Simulation summary

Within PBEsol, monoclinic Au2C2N2SeS (No. 6) is found to have an average first-shell bond length around the Au site of 2.000 Å. monoclinic Ag5Au7Sb4O16 (No. 3) was studied in r²SCAN, where its average first-shell bond length around the Au site equals 2.600 Å. monoclinic RuAu2O2F4 (No. 12) was studied in PBEsol, where its average first-shell bond length around the Au site equals 1.977 Å.